Simulation summary

With r²SCAN+D3(BJ)-ATM, we obtain for a 2D sheet of GeInS3 an electron affinity of 4.40 eV. Calculations on the Ba4BrSbTe2 (100) surface (I4/mmm) (10.3 Å thick) with DFT-r2SCAN yield an electron affinity of 2.28 eV. Calculations on the (11-20) surface of InGa2AlP4 (P3m1) (9.8 Å film) with DFT-PBEsol yield an electron affinity of 4.00 eV. With HSE06+D3, we obtain for a 2D sheet of ordered In0.5Ga0.5S0.75Se0.25 (Cm) (2-layer stack) (remark: doubtful) an electron affinity of 4.13 eV. With vdW-DF2, we obtain for a thin (110)-oriented layer of CaIrY (thickness: approx. 7 Å) an electron affinity of 2.57 eV. Calculations on a neutral vacancy on the Te sublattice (site 4 of 4) in a sheet of Ga6SSeTe4 (60 atoms/cell) with DFT-r2SCAN (remark: doubtful) yield an electron affinity of 4.32 eV. With HISS, we obtain for the (110) surface of K2Pt (Fm-3m) (10.6 Å film) an electron affinity of 1.80 eV. With DFT (LDA), we obtain for the OZn (100) surface (Pnma) (8.5 Å thick) an electron affinity of 4.92 eV. Experimentally, OZn (wurtzite, P63mc) has an electron affinity of 4.35 eV. With DFT-r2SCAN, we obtain for the ordered Mg0.5Hg0.25Zn0.25S (100) surface (I-42m) (5.7 Å thick) an electron affinity of 3.68 eV. With rVV10, we obtain for a 2D sheet of BrCoTe (C2/m) (1 monolayer) an electron affinity of 4.59 eV. Calculations on the O5PbTi2 (100) surface (Pmmn) (7.4 Å thick) with DFT-PBEsol yield an electron affinity of 3.08 eV. With vdW-DF3-opt2, we obtain for a 2D sheet of ordered W0.6Mo0.4S1.4Se0.6 (Cm) (2-layer stack) (remark: doubtful) an electron affinity of 3.97 eV. Calculations on a 2D sheet of Bi2CaO4 (R-3m) (1 monolayer) with r²SCAN+rVV10 yield an electron affinity of 1.44 eV. Calculations on the (100) surface of CsZnInP2 (C2/m) (13.3 Å film) with DFT (LDA) yield an electron affinity of 3.14 eV. Calculations on the t-HfO2 (100) surface (7.1 Å thick) with optB88-vdW yield an electron affinity of 2.43 eV. When HfO2 (phase not stated) is measured, the electron affinity is 2.7 eV. With DFT-HSE06, we obtain for the ordered Sn0.25Ge0.75 (110) surface (Pmm2) (hydrogen-terminated film, 3.5 Å thick) an electron affinity of 2.85 eV.